Computed values

Task: estimate the DFT-r2SCAN result for AuGa3Zr2 (No. 8).
Answer: bulk modulus B0 130 GPa